Simulation summary

YScIn₂N₄ (P4mm), -1% (001) biaxial strain by PBEsol -> E_strain 2.394 meV/atom, mean biaxial stress (tension positive) -3.084 GPa
YCoAl₅ (P4/mmm) by LDA (remark: doubtful: it includes the strain energy of another functional's geometry) -> enthalpy of formation -0.52 eV/atom
CsMgZn3As3 (Pmm2) by r²SCAN -> directionally averaged hole effective mass (harmonic mean) 0.331 mₑ
Sr₂CaInO (P4/mmm) by PBEsol -> (ρλ)_c 15.80 10⁻¹⁶ Ω m², Poisson's ratio (Voigt–Reuss–Hill average) 0.224, polycrystalline longitudinal sound velocity 4.371 km s⁻¹, transverse acoustic velocity vT in polycrystalline form 2.606 km s⁻¹, θD^el 291.0 K
LaIn₂BiTe₄ (P2/m) by SevenNet-l3i5 (machine-learned potential) -> G_VRH 9.95 GPa, VRH Young's modulus 25.72 GPa, Poisson's ratio (Voigt–Reuss–Hill average) 0.292, polycrystalline longitudinal sound velocity 2.355 km s⁻¹, transverse acoustic velocity vT in polycrystalline form 1.276 km s⁻¹, θD^el 127.3 K
In2SeBr2Cl2 (Fmmm) by r2SCAN+SOC -> effective mass of electrons 0.70 mₑ
SrCaLa4In2N2 (I4/mmm) by HSE06 -> average DOS within approximately ±0.2 eV of the Fermi level 0.282 states/eV per atom
K2GeMoN4 (I-4) by r2SCAN+rVV10 -> effective mass of electrons 1.08 mₑ
gamma-MoC, -1% (0001) biaxial strain by PET-OMAD-S (machine-learned potential) -> E_strain 4.116 meV/atom, mean biaxial stress (tension positive) -6.591 GPa
In₃Al₂AsSb₄ (R3m) by PET-OMAD-S (machine-learned potential) -> B0 46 GPa
Cs₂RbAsF₆ (Fm3̄m) by HSE06 -> lowest Γ-point phonon frequency excluding acoustic modes (imaginary reported as negative) -76.74 1/cm
Sc2TiO (P63/mmc), on the lattice of Sc2ZrO by PBEsol -> mean NN distance 2.481 angstrom, average distance from the Ti site to its 12 nearest neighbors 3.150 angstrom
Cr₂Ir (Cmcm) by PBEsol (remark: without LO-TO splitting) -> highest phonon wavenumber at q = 0 (without LO–TO splitting) 273 1/cm
AuAgF₆ (P312) by r2SCAN+SOC -> effective mass of electrons 1.37 mₑ
MnIrCoGe (F4̄3m), at a pressure of 12 GPa by PET-OMat-S (machine-learned potential) -> volume per atom 12.6 Å³/atom
Ti2V2GeSi (P4mm) by rev-vdW-DF2 (remark: doubtful: it includes the strain energy of another functional's geometry) -> enthalpy of formation -0.59 eV/atom